First-principles data

formula, symmetry, system, functional, remark, result
TiCu8, No. 139, -, HSEsol, -, "near-Fermi-level density of states (DOS, window half-width ≈ 0.4 eV) 0.469 states/eV per atom"
TiRh2Si, No. 139, "neutral Ti(Si), relative to the pure elements, supercell of 32 atoms", hybrid DFT (HSE06), doubtful: it includes the strain energy of another functional's geometry, E_form 1.30 eV
MgPd2Cu, No. 12, "Co(Cu), substituted fraction x = 1/8", DFT (PBEsol), -, lattice parameter a 5.865 Å; unit-cell parameter b 5.868 Å; c-axis length 7.149 Å; mean dopant-site bond length (CN = 14) 2.808 Å; relative change in volume per atom 0.102 %
IrCuAl2, No. 225, "Zn(Al), substituted fraction x = 1/16", AM05, doubtful: it includes the strain energy of another functional's geometry, substitution energy 0.74 eV
Na2LiTlCl6, R3, "neutral Na vacancy (site 2 of 2), 40-atom cell", DFT-LDA, "doubtful: the moment doesn't fit the electron count, so bands are partly filled on this k-mesh", total spin moment per cell 0.688 μ_B; maximum local spin moment 0.055 μ_B
ordered Hf1.5Ti1.5WSi4, No. 6, "Ni(Si) (site 8 of 8), substituted fraction x = 1/16", hybrid DFT (HSE06), doubtful: this method may have relaxed the cell to another structure than the given one, "near-Fermi-level density of states (DOS, window half-width ≈ 0.4 eV) 0.316 states/eV per atom"
PdAu4Ag3, -, "(100)-oriented film, ~10 Å thick ({110} of the parent tetragonal lattice)", hybrid DFT (HSE06), -, E_vac − E_F 4.71 eV
(010)-oriented Zn3SeTe2 surface, No. 9, slab thickness = 12.6 Å, DFT-LDA, doubtful: it includes the strain energy of another functional's geometry, surface energy σ 0.45 J/m^2
(100)-oriented ordered CdS0.5Te0.5 surface, No. 31, slab thickness = 13.1 Å, PBEsol+D3, -, electron affinity 4.31 eV
Ag2CdSnSe4, I-42m, "P substituting for Se, 1 in 20", DFT-LDA, doubtful: it includes the strain energy of another functional's geometry, substitution energy 1.02 eV
Mg7In2Ga2, No. 12, "Pb(In), substituted fraction x = 1/6", rev-vdW-DF2, doubtful: it includes the strain energy of another functional's geometry, substitution energy 0.18 eV
V3P, I-4, "(100) surface, 11.6 Å film", hybrid DFT (HSE06), doubtful: it includes the strain energy of another functional's geometry, surface energy σ 2.67 J/m^2
ordered YNiAl0.5Ga1.5, No. 8, -, hybrid DFT (HSE06), -, volume 17.3 Å³/atom
Sc3ZnO, Pm-3m, "neutral Sc vacancy, 40-atom cell", optPBE-vdW, -, "near-Fermi-level density of states (DOS, window half-width ≈ 0.4 eV) 0.617 states/eV per atom"
V2ZnN, R-3m, "(11-20) surface, 5.7 Å film", optB88-vdW, -, "near-Fermi-level density of states (DOS, window half-width ≈ 0.2 eV) 0.892 states/eV per atom"
Hf4Zr4Ir4CoNi3, No. 215, -, r2SCAN+rVV10, doubtful: it includes the strain energy of another functional's geometry, enthalpy of formation -0.67 eV atom⁻¹